DFT results

YZr<sub>11</sub> (P6/mmm) by r2SCAN -> electronic density of states near the Fermi level (within about 0.4 eV) 1.163 states/eV per atom
PdHF<sub>6</sub> (C2/m), Va<sub>F</sub><sup>0</sup> (2-fold site), 32-atom supercell by r2SCAN -> electronic density of states near the Fermi level (within about 0.4 eV) 0.525 states/eV per atom